Simulation summary

r²SCAN+D3(BJ) predicts that carbon ditelluride [P4_2/mnm] has a mean electron mass of 0.65 electron masses.
optB88-vdW predicts that GeClI [Pnma] (remark: doubtful) has a mean electron mass of 0.43 electron masses.
HSE06 hybrid DFT gives CaMgP4Sn2 [I-4] a mean electron mass of 0.19 electron masses.
DFT (PBEsol) gives Ca2HgI2O2 [C2/m] a mean electron mass of 0.38 electron masses.
r²SCAN+D3(BJ) gives C2H6N10S2 [P-1] (remark: doubtful: two programs disagree under rVV10) a mean electron mass of 2.83 electron masses.
r2SCAN meta-GGA predicts that Ti4PdPtNi2Si4 [Pm] (on the lattice of Hf4PdPtNi2Si4) has a mean electron mass of 1.39 electron masses.
r²SCAN+SOC gives lanthanum tantalate [Pbca] (biaxially strained by +1.2% in the (001) plane) a mean electron mass of 0.69 electron masses.
mTASK gives AuBr2Cs [P4/nmm] a mean electron mass of 0.28 electron masses.